{"formula": "monoclinic (P21/c) HfO2 with Gd on 12.5% of the cation sites and compensating vacancies on 3.12% of the O sites", "case": "clamped to the polar phase's (111) plane at +2% biaxial strain, in its own lowest orientation, one quasi-random Hf28Gd4O62 cell", "xc": "HSE06 on r²SCAN+rVV10 geometries", "remark": "not checked against measurements", "energy relative to the polar Pca21 film [meV per formula unit]": 18.1}
{"formula": "β-PbF2(111)", "case": "reaction PbI2* → Pb vacancy + PbI2(g) at a top Pb atom (originally bonded to 7 F), 1.35 nm² cell", "xc": "ωB97M-V//r²SCAN+rVV10", "remark": "not checked against measurements; may include a rearrangement of the surface; the vacancy's form may be peculiar to r2SCAN+rVV10", "desorption energy of the etch product [eV]": 2.79}
{"formula": "orthorhombic titanium disilicide", "sg": "Fddd", "case": "randomly distributed substitutional Sn on Si sites, defect-to-lattice-site ratio 11.9:100, corresponding to 18% of the silicon positions", "xc": "LDA on PBEsol geometries", "density of states at the Fermi level [states/(eV atom)]": 0.40}
{"formula": "Sc in place of one Ti atom 4.5 Å below the Ti(0001) surface", "xc": "r²SCAN+rVV10 on rescaled rev-vdW-DF2 geometries", "remark": "the same calculation in rev-vdW-DF2 missed its lab check on pure metals; magnetic, but relaxed without spin", "substitution energy (Sc taken from solid Sc, Ti returned to solid Ti) [eV]": 0.24}
{"formula": "layered hexagonal (held flat) AlN with Mg on 25% of the cation sites and Hf on 25% of the cation sites, with the dopants confined to every second basal plane", "case": "Al24Mg12Hf12N48 cell at its equilibrium lattice parameters", "xc": "r²SCAN+rVV10", "effective coordination number of Mg": 4.7, "mean bond length of Mg [Å]": 2.057, "effective coordination number of Al": 4.3, "mean bond length of Al [Å]": 2.023, "effective coordination number of Hf": 4.7, "mean bond length of Hf [Å]": 2.061}
{"formula": "amorphous In-Ga oxide (In:Ga = 2:1)", "case": "O atom (bonded to 3 In; to 3 In and 1 Ga without the defect; 3.66 Å from the defect) at interstitial H (charge -1; as H on metal; nearest metals In at 2.0 Å, In at 2.0 Å, Ga at 3.0 Å, Ga at 3.2 Å and In at 3.5 Å)", "xc": "r²SCAN", "remark": "such values missed their lab check; a learned potential made the glass; usually not the lowest form at this charge; includes a lasting rearrangement of the glass; the sign means little, as η is near 1", "quadrupole coupling C_Q of ¹⁷O [MHz]": 2.86, "field-gradient asymmetry η": 0.94}
{"formula": "monoclinic hafnium oxide", "sg": "P2_1/c", "case": "Si_Hf–Lu_Hf complex, charge 0, spin 1/2, about C1 symmetry, nucleus: Hf with 7 O at 2.02 to 2.27 Å, 2.12 Å from the atom with the most spin", "xc": "HSE", "remark": "a lower, rearranged state exists; the isotropic part lacks core polarization", "isotropic ¹⁷⁷Hf hyperfine coupling a [MHz]": -22.1, "axial ¹⁷⁷Hf hyperfine coupling b (A∥ = a + 2b) [MHz]": 0.77}
{"formula": "fivefold site of GaF3(01-12)", "case": "reaction Ga* + F* + Hacnac(g) → Ga(acnac)* + HF(g) (acnac = 4-iminopent-2-en-2-olate) at a top Ga atom (originally bonded to 5 F), 2.01 nm² supercell", "xc": "r²SCAN+rVV10", "remark": "not checked against measurements", "reaction energy of the ligand's uptake [eV]": -1.33}
{"formula": "Si-Br cleavage reaction between the HF2⁻ anion and halogen-etched silicon in aqueous media (cluster model: Si(SiH3)3-Br)", "case": "microsolvated by 6 extra waters, 1 mol/L etchant, associative route", "xc": "r²SCAN-D4/SMD//B3LYP-D4", "remark": "this method missed its lab check", "Gibbs energy barrier at 25 °C (largest rise from the reactants or any minimum reached first) [kJ/mol]": 27.8, "log10 of the Eyring rate per bond in s⁻¹ (25 °C, 1 mol/L of etchant)": 7.9}
{"formula": "monoclinic zirconia", "case": "Cd_Zr defect, charge -1, spin 1/2, about C1 symmetry, nucleus: O with 2 Zr at 2.10 to 2.15 Å, 1 O at 2.39 Å and 1 Cd at 2.48 Å, with the most spin", "xc": "HSE", "remark": "this charge is never the stable one", "isotropic ¹⁷O hyperfine coupling a [MHz]": -43.1, "axial ¹⁷O hyperfine coupling b (A∥ = a + 2b) [MHz]": -111, "quadrupole coupling eQVzz/h of ¹⁷O [MHz]": -13.2, "field-gradient asymmetry η": 0.28, "net spin on the atom (in its Voronoi cell) [electrons]": 0.724, "net s spin on the atom (in its PAW sphere) [electrons]": 0.011}
{"formula": "step H2O* + I* → HI* + OH* on the η2-CuAl(001) surface terminated by Al/Cu (setting b < c < a)", "xc": "r²SCAN+rVV10//rev-vdW-DF2", "remark": "the same calculation in rev-vdW-DF2 missed its lab check; a lower minimum lies just before the saddle", "activation barrier from the separately adsorbed reactants [eV]": 1.18}
{"formula": "isolated Pt adatom on strained Al(111) (in-plane εxx = εyy = −1.5%)", "xc": "transition-state theory on RPBE with r²SCAN+rVV10's prefactor", "remark": "not checked against measurements; the prefactor is assumed, and may be tenfold off", "rate per path of exchange with a surface atom (25 °C) [s⁻¹]": 8000, "rate per path of exchange with a surface atom (100 °C) [s⁻¹]": 410000, "rate per path of exchange with a surface atom (250 °C) [s⁻¹]": 3.6e+07, "rate per path of exchange with a surface atom (400 °C) [s⁻¹]": 4.3e+08}
{"formula": "alpha-alumina", "sg": "R-3c", "case": "O_i–Ga_Al complex, ground-state structure at each charge state q", "xc": "DD-r²SCAN", "remark": "not checked against measurements", "relaxation volume (charge -2, Fermi level at the valence band top) [Å³]": 13.5, "relaxation volume (charge -2, Fermi level at the conduction band bottom) [Å³]": -2.6, "slope of the formation energy with tensile biaxial strain in the (001) plane (charge -2, Fermi level at the valence band top) [meV/%]": -615, "slope of the formation energy with tensile strain under uniaxial stress along [100] (charge -2, Fermi level at the valence band top, minimum over orientations) [meV/%]": -233, "slope of the formation energy with tensile strain under uniaxial stress along [100] (charge -2, Fermi level at the valence band top, maximum over orientations) [meV/%]": -200}
{"formula": "the reaction MoO(acac)* → Mo(acac)* + O* on Mo(110)", "case": "acac: acetylacetonate", "xc": "rev-vdW-DF2", "remark": "this method missed its lab check", "activation barrier from the adsorbed reactant [eV]": 0.96}
{"formula": "wurtzite GaN", "sg": "P63mc", "case": "F on N's site next to a vacancy of Ga, in its lowest form at each charge", "xc": "HSE", "remark": "the spin is unsure; not checked against measurements", "transition level above the valence band top at a hydrostatic volume change of -1.5% (+1/0) [eV]": 1.103, "transition level above the valence band top at a hydrostatic volume change of +1.5% (+1/0) [eV]": 1.137, "transition level above the valence band top at -2% biaxial strain in the (001) plane (+1/0) [eV]": 0.982, "transition level above the valence band top at +2% biaxial strain in the (001) plane (+1/0) [eV]": 1.087, "transition level above the valence band top at -1% strain under uniaxial stress along [100] in the most favourable orientation (+1/0) [eV]": 1.061, "transition level above the valence band top at +1% strain under uniaxial stress along [100] in the most favourable orientation (+1/0) [eV]": 1.101}
{"formula": "AlH(CH3)2(ads) on (Al,Ir)-terminated IrAl(110) with Cl preadsorbed at 7.8 nm⁻²", "case": "supercell area of 1.02 nm²", "xc": "optB88-vdW//rev-vdW-DF2", "remark": "the same calculation in rev-vdW-DF2 missed its lab check on clean surfaces; an adsorbed state may be short-lived; it may split as it lands; a bond is so stretched that an adsorbate may be little more than its pieces; it binds differently on the clean surface", "change in adsorption energy from the clean surface (positive if weaker) [eV]": 1.02}